1. Rb₃ClBr₂ (Immm): GGA-PBEsol mean electronic relative permittivity 2.526, long-wavelength refractive index (mean over directions) 1.589